Calculated properties

r2SCAN with HSE06 band edges gives a vacancy on the La sublattice (V_La) in LaTa3O9 (space group P21/m, monoclinic) (remark: By its imaginary polar vibration the perfect crystal would distort at 0 K, and these numbers are for the undistorted form) a number of unpaired electrons in the +3 charge state of 0.00, a number of unpaired electrons in the +1 charge state of 0.00, a number of unpaired electrons in the 0 charge state of 1, a number of unpaired electrons in the -2 charge state of 1 and a number of unpaired electrons in the -3 charge state of 0.00.

HSE06 on a learned potential's paths predicts that vacancy-mediated Ba self-diffusion in Ba5P4 (space group Cmce, orthorhombic) (ion charge: 2, path: the easiest) has an E_mig of 0.70 eV.

r2SCAN+rVV10 gives RhSnTe4 (space group C2/m, monoclinic) an E_exfol of 26.9 meV Å⁻², an exfoliation energy of 126 meV per atom, an exfoliation energy relative to a lower-energy bulk stacking of 29.8 meV Å⁻², a density of states D(EF) of the free-standing layer of 0.29 per eV per atom and a work function W of the 2D sheet of 5.24 eV.

HSE06 predicts that the (0001) Na2GeTeO6 surface (space group P-31c, trigonal) (outermost layer Na, subsurface 3 O, from the bulk band edges) has an electron affinity χ of 1.1 eV.

HSE06 predicts that C20H12Cd3N14S6 (space group P-1, triclinic) has a calculated monolayer energy gap of 3.21 eV.

r2SCAN predicts that a random solid solution of Al0.75Ir0.25F3 (space group R-3c, rhombohedral) has a ΔHf of -3.3 eV atom⁻¹.

r2SCAN+rVV10 with HSE06 band edges gives a vacancy on the P sublattice (V_P) in CdIn4P4Se (space group R3m, rhombohedral) (site 3a at 0 0 0.05) (remark: further charges may be stable) a transition level (+3/+1) above Ev of 0.15 eV, a transition level (+3/+1) below Ec of 1.10 eV, a transition level (+1/−1) above Ev of 1.01 eV and a transition level (+1/−1) below Ec of 0.24 eV.

r2SCAN with HSE06 band edges gives a Ge atom occupying an Al lattice site (Ge_Al) in TiSi2-type RuAl2 a donor level (+1/0) above Ev of 0.58 eV and a donor level (+1/0) below Ec of 0.01 eV.

r2SCAN predicts that Ca on Al's site next to a vacancy of Al in wurtzite AlN (space group P63mc) (remark: Ca_Al–v_Al(+1) can rearrange into a lower defect; the host may rearrange around Ca_Al–v_Al(+1); the host may rearrange around Ca_Al–v_Al(0); Ca_Al–v_Al can rearrange into a lower defect) has a donor level (+1/0) above Ev of 0.90 eV.

r2SCAN+rVV10 with HSE06 band edges predicts that a vacancy on the Rb sublattice (V_Rb) in Rb2Hg3S4 (space group Ibam, orthorhombic) (in the growth that favours it most) (remark: further charges may be stable) has a defect formation energy at the valence band maximum (q = 0) of 1.44 eV and a defect formation energy at the valence band maximum (q = -1) of 1.90 eV.

r2SCAN gives a (10-10)-oriented surface of lanthanum oxyselenide (La2O2Se) (space group P-3m1, trigonal) (outermost layer half a layer of Se, subsurface LaO) a surface formation energy of 0.9 J/m².

r2SCAN with HSE06 band edges predicts that a Sb atom occupying a Ge lattice site (Sb_Ge) in CuAlGeS4 (space group I-4, tetragonal) has a zero-phonon transition energy for electron capture by the q = +1 defect of 1.61 eV, a dFC (electron capture, initial charge state +1) of 0.45 eV, an avg. phonon energy (e⁻ capture at q = +1) of 42 meV, a Huang–Rhys factor S (lower bound, electron capture, q = +1) of 10.6, a classical barrier for nonradiative electron capture in the +1 charge state of 0.75 eV and a PL peak position for radiative electron capture by the +1 charge state of 1.16 eV.

r2SCAN with HSE06 band edges predicts that a Mg atom occupying an In lattice site (Mg_In) in CuHg2InS4 (space group Pmn21, orthorhombic) has an acceptor level (0/−1) above Ev of 0.03 eV and an acceptor level (0/−1) below Ec of 0.69 eV.

r2SCAN predicts that an isolated Cu impurity in Ti6C2O (space group P42/mnm, tetragonal) (remark: it replaces Ti) has an E_sol at the solubility limit of 2.70 eV and a ΔV of -1.0 Å³ per solute atom.

HSE06 gives the (100) CsMn2V2O7Cl surface (space group Pma2, orthorhombic) (outermost layer half a layer of Mn2Cl, subsurface O, from the bulk band edges) an ionisation energy of 6.0 eV.

r2SCAN predicts that a neutral vacancy on the Mg sublattice (V_Mg) in CuMg3O4 (space group Cmmm, orthorhombic) (site 2b at 0.5 0 0, Mg-rich) has an energy of formation with atoms fixed at their unrelaxed positions of 6.85 eV.